## Bi3SbS4Br4 in Pm
r2SCAN+D3(BJ) results
remark: doubtful: it includes the strain energy of another functional's geometry
energy of mixing from SbSBr and BiSBr in the Pnma structure: 0.51 meV/atom